First-principles data

Compound & Space group & Case & Theory & Remark & Result \\
\hline
TiNbCo4 & F-43m & - & MACE-MPA-0 (machine-learned potential) & - & lowest zone-center optical phonon frequency (negative if imaginary) 69.99 1/cm \\
BiCrI6 & C2 & - & LDA & doubtful: it includes the strain energy of another functional's geometry & E_f -0.96 eV atom⁻¹ \\
MgAg2HfSe4 & I-4 & - & PBEsol & - & harmonic mean of the directional hole effective masses 1.054 m_0; GH 9.69 GPa; E_Hill 27.41 GPa; stiffness matrix element C11 62.75 GPa; stiffness matrix element C12 47.17 GPa \\
Sr4Cd5La & P4/mmm & - & PBEsol & - & average volume per atom 30.9 Å³/atom \\
Sr3Au2Sn3Pb & P1 & ordered Cm structure with 33% unlike-atom pairs & PBEsol & - & DOS within ~0.4 eV of EF 0.421 states/eV per atom \\
HfZrVS6 & Cm & alternating spin-up and spin-down (001) planes & rVV10 & - & average volume per atom 21.4 Å³/atom \\
C5H6N2Se4 & P-1 & at 6 GPa & rVV10 & - & average volume per atom 11.0 Å³/atom \\
In4Al2NAs5 & P3m1 & at 4.5 GPa & PBEsol & - & reflectance at 589 nm 33.84 %; refractive index at a wavelength of 589 nm 3.731; imaginary refractive index (589 nm) 0.421; refractive index at a wavelength of 193 nm 1.289; imaginary refractive index (193 nm) 2.422 \\
RuCrAs2 & Pmc21 & on the lattice of RuCrP2 & PBEsol & - & DOS within ~0.2 eV of EF 0.824 states/eV per atom \\
GaAl4P4As & R3m & - & revPBE0 & - & calculated minimum vertical band gap 3.545 eV; median optical transition energy E_med 6.427 eV \\
Lu2FeO4 & I4/mmm & - & rMS-RPBEl & - & E_f -2.29 eV atom⁻¹ \\
YFeB & P4/nmm & ε_biax = +3% in the (001) plane & MS1 & - & DOS within ~0.2 eV of EF 0.663 states/eV per atom; spin polarization near EF -28.60 %; largest atomic spin magnetic moment 1.133 Bohr magnetons \\
Ta2Mo5 & R-3m & ε_biax = +1% in the (10-10) plane & PET-OMat-S (machine-learned potential) & - & E(ε) − E(0) 3.603 meV/atom; half-trace of the in-plane stress tensor (compression negative) 3.485 GPa \\
Cd6HgTe7 & R3m & - & HSE06 & - & calculated minimum vertical band gap 1.058 eV \\
Cu2HgTiS4 & I-42m & +2.25% strain along [100], no Poisson relaxation & PBEsol & doubtful: the gap is so narrow that the bands may be inverted & effective mass of electrons 0.64 m_0 \\
Cu6AlGaPtO8 & F-43m & - & PBEsol & - & DOS within ~0.4 eV of EF 0.916 states/eV per atom; spin polarization near EF -30.22 %; largest atomic spin magnetic moment 0.474 Bohr magnetons \\